Simulation summary

In2Ga2Se3Te in P3m1
functional: PET-MAD-S 1.6 (machine-learned potential)
remark: doubtful: it includes the strain energy of another functional's geometry
formation energy: -0.6 eV/atom

monoclinic ordered Ta$_{0.5}$Nb$_{0.5}$VO$_{5}$ in #6
functional: AM05
remark: doubtful
mean electron effective mass: 1.41 m_e